Simulation summary

Formula; Space group; Case; Theory; Remark; Result
near-interface V_O plus S for SiO₂ on Si(001) (interface model 2); -; 0.8 angstroms inside the silicon from interface 1; HISS; "one site in one model; shallow levels aren't counted"; stable charge state throughout the Si band gap 0.00 e
amorphous GaZnO_x (Ga/Zn = 1/5); -; "O atom (bonded to 4 Zn; 3.87 Å from the defect) at interstitial H (charge +1; as a hydroxyl; nearest metals Zn at 2.5 Å, Ga at 2.5 Å, Zn at 2.5 Å, Zn at 2.6 Å and Zn at 2.7 Å)"; DFT-r2SCAN; "not checked against measurements; a learned potential made the glass; without the cell's charged background, about 0.2 eV higher per unit of positive charge; with the core hole its sign may differ"; "initial-state chemical shift of the O 1s binding energy from its mean in the defect-free film -0.39 eV; O 1s binding energy shift in the initial-state approximation, relative to the same atom without the defect 0.03 eV"
ruthenium metal (Ru); P6₃/mmc; ordered Se-for-Ru substitution (1 per 16 Ru sites), neutral Ru15Se cell of symmetry Pm, in tension along [0001], other stresses relaxed; DFT-r2SCAN; "run without spin, though a magnetic state lies lower at the highest stress; the cell distorts with no load, and only one orientation of that was followed"; "transverse strain ε⊥ orthogonal to [2-1-10] and the load under an applied tensile strain of 11.2% -2.1 %; transverse strain ε⊥ orthogonal to [2-1-10] and the load under an applied tensile strain of 12.5% -2.3 %"
(Bi, Sc) co-substituted perovskite CaTiO₃ (4 Bi on Ca sites and 4 Sc on Ti sites per 8 formula units); -; unstressed Cc phase, one quasi-random configuration, a ≤ b ≤ c in the pseudocubic frame; DFT (LDA); "not checked against measurements; the perovskite cell's tilts and polarity may come from its cation order; includes local shifts around the defects"; "average Ti polar off-centering along a 0.097 Å; average polar shift of Ti in the b direction 0.097 Å; average Ti polar off-centering along c 0.142 Å"
TaN; P-6m2; dissolved Be, rich limits set by the pure elements or spontaneous vacancies, ignoring other compounds; PBEsol on r2SCAN geometries; "the same calculation in r2SCAN missed its lab check; may not be converged with the cell's size; this route is in doubt"; "equilibrium Ea for N-vacancy-assisted diffusion from the ground-state site, Ta-rich 5.85 eV; equilibrium activation energy for diffusion by the N vacancy mechanism, relative to its most stable site (N-rich limit) 13.42 eV"
reaction Ni(CH3N(CH3)CH2C(CH3)O)(dmap)* → Ni(dmap)* + CH3N(CH3)CH2C(CH3)O* on Al-terminated NiAl(100); -; dmap: 1-dimethylamino-2-propoxide; harmonic transition-state theory on r2SCAN+rVV10//rev-vdW-DF2; "the same calculation in rev-vdW-DF2 missed its lab check on barriers; an earlier saddle may be higher"; log10(k_rev/s⁻¹) at 300 °C, per site at unit coverages -1.7
short-circuited Ir/PbZr₀.₅Ti₀.₅O₃/Ir heterostructure (tetragonal P4mm film, all layers (001)-oriented); -; 16 cation planes thick, ending in (Zr,Ti)O2 below and PbO above, ordered alloy, fcc Ir strained to fit the film, abrupt single-domain model, polarized away from the top interface; r2SCAN+rVV10; "not checked against measurements; a band edge is near the Fermi level in r2SCAN+rVV10, so carriers may spill into the film"; out-of-plane electric field Ez inside the film (negative if antiparallel to P) -3.9 MV/cm
amorphous In-Zn oxide (In:Zn = 5:1); -; "O atom (bonded to 4 In; 2.99 Å from the defect) at an O vacancy holding one H (charge -1; as H on metal; the missing O was bonded to 4 In; nearest metals In at 1.9 Å, In at 2.0 Å, In at 2.3 Å, In at 2.9 Å and Zn at 3.7 Å)"; LAK on r2SCAN geometries; "such values missed their lab check; a learned potential made the glass; it may ionize in a larger cell; metals trap two of the electrons, and in HSE06 such forms are almost never as stable as charge +1"; electric quadrupole coupling constant C_Q of the O-17 nucleus -2.12 MHz
α-cristobalite SiO2(101) with 4.9 single silanols per nm²; -; band of the symmetric C-H stretch of CH2 bonded to C and Mo (one mode per cell) at the reacting site after the step O-MoCl4* + AlEt3 → O-MoEtCl3* + AlEt2Cl (earlier: MoCl5 binds at O-H and loses Cl as HCl), 1.6 nm² cell; DFT-PBEsol; "another conformer than in r2SCAN+rVV10; the product may have lower forms"; mean length of the bonds involved in the stretch 1.105 Å
amorphous multicomponent oxide with In, Ga and Zn cations in a mole ratio of 1:4:1; -; "Ga atom (bonded to 4 O; 3.98 Å from the defect) at an O vacancy holding one H (charge +1; as H on metal; the missing O was bonded to 1 In, 1 Ga and 1 Zn; nearest metals Ga at 1.9 Å, In at 2.1 Å, Zn at 2.2 Å, Ga at 3.5 Å and Zn at 3.6 Å)"; HSE06 on r2SCAN geometries; "such values missed their lab check; a learned potential made the glass"; C_Q(⁷¹Ga) -13.0 MHz
reaction Ir(hfac)(a) + H(a) → Ir(a) + Hhfac(a) on Ir(111); -; Hhfac: hexafluoroacetylacetone (enol), hfac: hexafluoroacetylacetonate; harmonic transition-state theory on rev-vdW-DF2; "this method missed its lab check on barriers; only an estimate, as no saddle converged"; "log10 of the forward reaction rate per site in s⁻¹ at unit coverages and 200 °C -4.4; log10 of the forward reaction rate per site in s⁻¹ at unit coverages and 300 °C -1.8; log10 of the forward reaction rate per site in s⁻¹ at unit coverages and 400 °C 0.0; log10(k_rev/s⁻¹) at 300 °C, per site at unit coverages 4.4"
interstitial H in the Si₄O₅N₂/Si(001) interface region; -; 1.3 Å into Si, measured from interface 1, 1 N bonds (q = +1), 1 Si bonds (q = -1); DFT-r2SCAN; "one site in one model; shallow levels aren't counted; its depth differs with its charge"; "most stable defect charge state with the Fermi energy at the top of the silicon valence band 1 e; stable charge state with the Fermi level at the conduction band minimum of Si -1 e"